First-principles data

Formula & Symmetry & System & Theory & Remark & Result \\
\hline
VSe (vanadium monoselenide) & Cmcm & Au_V center, 1 in 16 & DFT (PBEsol) & doubtful: the moment doesn't fit the electron count, so bands are partly filled on this k-mesh & total magnetic moment per cell 3.135 μB; largest single-site spin moment (m_max) 2.140 μB \\
AgPdSr₂ & P2₁/m & neutral V_Ag center, 32-atom cell & DFT (PBEsol) & - & DOS within ~0.4 eV of EF 0.485 states/eV per atom \\
Ga₈Ru₃Y₃ & C2/m & - & HISS & - & DOS within ~0.4 eV of EF 0.358 states/eV per atom \\
BaZn₂ & Imma & La_Ba center, 1 in 8 & HSE06 hybrid DFT & - & DOS within ~0.4 eV of EF 0.595 states/eV per atom \\
Sr5Mg4Zn & P4/mmm & Hg substituting for Zn, 1 in 4 & r2SCAN+SOC & doubtful: it includes the strain energy of another functional's geometry & substitutional energy -1.0 eV \\
CuGaMnSe₃ & P1 & - & N12 & - & DOS within ~0.4 eV of EF 0.263 states/eV per atom; spin polarization near the Fermi level -60.81 %; largest single-site spin moment (m_max) 4.095 μB \\
Ir₂MnNi₆ & P1̄ & (001) facet, 5.4 Å film & r2SCAN+rVV10 & not the ground state & workfunction 4.4 eV \\
Mo₂S₈VW & P3m1 & - & r2SCAN+D3(BJ) & - & DOS within ~0.4 eV of EF 0.103 states/eV per atom; spin polarization near the Fermi level -49.54 %; largest single-site spin moment (m_max) 0.947 μB \\